Simulation summary

alpha-bismuth arsenate / DFT (r2SCAN) / net magnetic moment: 0.00 μB/atom
Sr3TeO6 (P21/c) / DFT (r2SCAN) / net magnetic moment: 0.00 μB/atom
SnGe7Te8 (R3m) / r2SCAN+rVV10 / net magnetic moment: 0.00 μB/atom
orthorhombic CsLaCdSe3 (No. 63) / r2SCAN+rVV10 / net magnetic moment: 0.00 μB/atom
monoclinic K3AlO3 (No. 12) / DFT (r2SCAN) / net magnetic moment: 0.00 μB/atom
SrSc4Pt5 (R-3m) / r2SCAN+rVV10 / net magnetic moment: 0.00 μB/atom
orthorhombic CuCdGaS3 (No. 20) / DFT (r2SCAN) / net magnetic moment: 0.00 μB/atom
orthorhombic ZrPdGe (No. 62) / DFT (r2SCAN) / net magnetic moment: 0.00 μB/atom
TiMo3 (Immm) / DFT (r2SCAN) / net magnetic moment: 0.00 μB/atom
chalcopyrite zinc silicon arsenide (No. 122) / r2SCAN+rVV10 / net magnetic moment: 0.00 μB/atom
cubic Ca3AsCl3 (No. 221) / DFT (r2SCAN) / net magnetic moment: 0.00 μB/atom
cubic CoBe3 (No. 225) / r2SCAN+rVV10 (remark: the magnetic order is undecided) / net magnetic moment: 0.00 μB/atom
orthorhombic Hf4GaC2 (No. 63) / DFT (r2SCAN) / net magnetic moment: 0.00 μB/atom
rhombohedral Fe4Pt (No. 166) / DFT (r2SCAN) / net magnetic moment: 2.43 μB/atom
rhombohedral RbInO2 (No. 166) / DFT (r2SCAN) / net magnetic moment: 0.00 μB/atom
hexagonal YMgGa (No. 189) / DFT (r2SCAN) / net magnetic moment: 0.00 μB/atom
OsAl2 (I4/mmm) / DFT (r2SCAN) / net magnetic moment: 0.00 μB/atom
cubic TiMnFe4 (No. 216) / DFT (r2SCAN) / net magnetic moment: 1.89 μB/atom
trigonal Ti3NbAl2C2 (No. 156) / DFT (r2SCAN) / net magnetic moment: 0.00 μB/atom
V-phase Sc2AlSi2 / DFT (r2SCAN) / net magnetic moment: 0.00 μB/atom
Ti5O (C2/c) / DFT (r2SCAN) / net magnetic moment: 0.00 μB/atom
tetragonal ordered BaHf0.5Ti0.5O3 (No. 99) / DFT (r2SCAN) / net magnetic moment: 0.00 μB/atom
orthorhombic Mg2ZnS3 (No. 36) / r2SCAN+rVV10 / net magnetic moment: 0.00 μB/atom
cubic MoGe (No. 198) / DFT (r2SCAN) / net magnetic moment: 0.00 μB/atom
cubic YSc3O6 (No. 206) / DFT (PBEsol) / net magnetic moment: 0.00 μB/atom
rhombohedral Sr3Lu4O9 (No. 155) / DFT (r2SCAN) / net magnetic moment: 0.00 μB/atom
Dy2FeGa6 (Fm-3m) / DFT (r2SCAN) (remark: 4f moments left out) / net magnetic moment: 0.24 μB/atom
CrB-type scandium monosilicide / DFT (r2SCAN) / net magnetic moment: 0.00 μB/atom
cubic Zr6ZnTl (No. 200) / DFT (r2SCAN) / net magnetic moment: 0.00 μB/atom
hexagonal Co3InSn2 (No. 191) / DFT (r2SCAN) / net magnetic moment: 0.00 μB/atom
trigonal zinc titanium nitride (ZnTiN2) (No. 156) / DFT (r2SCAN) / net magnetic moment: 0.00 μB/atom
TlSe-type thallium indium ditelluride / DFT (r2SCAN) / net magnetic moment: 0.00 μB/atom